Calculated properties

rev-vdW-DF2 run on reaction Al(N(CH3)2)* + H* → Al* + HN(CH3)2* on Al-terminated D023-ZrAl3(110) (remark: the saddle is only one stage's, and another may be higher; DFT didn't follow the whole path) finished: transition-state Al–N bond length for the bond being broken = 1.90 Å, dTS(N-H), forming bond = 1.47 Å, ν_imag of the transition state (magnitude, slab frozen) = 1257 cm-1, net adsorbate charge at the transition state from Bader analysis = -0.37 e, zero-point energy contribution to the forward activation barrier = -0.06 eV
rev-vdW-DF2 run on loss of N(CH₃)₃ from surface-bound AlH₂(N(CH₃)₃), giving AlH₂* + N(CH₃)₃*, on Al/Ru-terminated RuAl(110) finished: transition-state Al–N bond length for the bond being broken = 4.07 Å, ν_imag of the transition state (magnitude, slab frozen) = 67 cm-1, net adsorbate charge at the transition state from Bader analysis = 0.40 e, zero-point energy contribution to the forward activation barrier = -0.08 eV
rev-vdW-DF2 run on reaction AlH2(Me-amd)* → AlH2* + Me-amd* on Al-terminated NiAl(100), Me-amd: N,N'-dimethylacetamidinate (remark: the barrier may be far too high, as the path may not begin at the reactant's lowest pose) finished: transition-state Al–N bond length for the bond being broken = 2.71 Å, ν_imag of the transition state (magnitude, slab frozen) = 89 cm-1, net adsorbate charge at the transition state from Bader analysis = -1.70 e, zero-point energy contribution to the forward activation barrier = 0.00 eV
rev-vdW-DF2 run on reaction AlH(N(CH3)2)* → AlH* + N(CH3)2* on Al/Cu-terminated θ-CuAl2(101) finished: transition-state Al–N bond length for the bond being broken = 2.75 Å, ν_imag of the transition state (magnitude, slab frozen) = 94 cm-1, net adsorbate charge at the transition state from Bader analysis = -0.37 e, zero-point energy contribution to the forward activation barrier = -0.04 eV